Calculated properties

## Rb2SbSeCl5 in I4mm
LAK results
median optical transition energy: 8.120 eV

## rhombohedral Bi$_2$O$_6$PbSr in R3, No. 146, in the SrBi$_2$TiO$_6$ lattice
SCAN results
median optical transition energy: 5.984 eV

## 8H-carborundum, [11$\bar{2}$0]–[1$\bar{1}$00] shear strain: +1.8%
TM results
median optical transition energy: 7.346 eV

## monoclinic As$_3$Ga$_6$P$_2$Sb in Cm, No. 8, +1% strain applied along the [001] axis
DFT (PBEsol) results
median optical transition energy: 2.931 eV
elastic strain energy: 0.754 meV per atom
stress along the uniaxial loading direction (positive for tension): 1.125 GPa